DFT results

Formula	Space group	Case	Method	Result
Hf₂AlC	C2/m	-	HISS	electronic density of states near the Fermi level (within about 0.4 eV) 0.217 states/eV per atom
Y₂FeZnC	P4/mmm	-	HSEsol	electronic density of states near the Fermi level (within about 0.4 eV) 0.323 states/eV per atom
Zr₂C	Fd3̄m	in the Ti₂C lattice	DFT-r2SCAN	electronic density of states near the Fermi level (within about 0.4 eV) 0.525 states/eV per atom
Ba₃Sc₂ZrO₉	P3̄m1	+1.5% (112̄0) biaxial strain	DFT-r2SCAN	electronic density of states near the Fermi level (within about 0.4 eV) 0.804 states/eV per atom; strain energy 4.985 meV/atom; average in-plane stress (tensile positive) 3.524 GPa